{"compound": "ZrMoWO8", "space_group": "Cc, No. 9", "method": "MS0", "remark": "doubtful: it includes the strain energy of another functional's geometry", "energy of mixing from ZrMo2O8 and ZrW2O8 in the C2/c structure [meV/atom]": 0.347}